1. La2 N3 Nb1 O3 Ti1(0 1 0) (Pm): r²SCAN (remark: may be polar) surface energy γ 1.6 J/m2